Q: What does DFT-r2SCAN give for trigonal Y₃SeS₂ (space group #164)?
A: The ρλ product along the least favorable axis is 13.9 ×10⁻¹⁶ Ω m².